Formula; Case; Theory; Calculated E_g (direct) [eV]
pyrite PtN2; +0.8% equibiaxial strain in (001); GW (G0W0 from r2SCAN); 2.230